Calculated properties

With HSE06 on r²SCAN geometries, we obtain for an In atom (with a share of the trapped electrons; neighbours O at 2.12, 2.13 and 2.13 Å; nearest metal Zn at 2.58 Å; 3.79 Å from the defect) at an O vacancy holding one H (charge -1; as H on metal; the missing O was bonded to 1 Ga and 2 Zn; nearest metals Zn at 1.8 Å, Zn at 2.5 Å, Ga at 2.7 Å, Zn at 3.4 Å and Ga at 3.8 Å) in low-density amorphous InGaZnO4 (5.53 g/cm³) (remark: such values missed their lab check, which had only other elements; a learned potential made the glass; metals trap two of the electrons, and in HSE06 such forms are almost never as stable as charge +1) a ¹¹⁵In C_Q of -229 MHz and a η (EFG) of 0.12.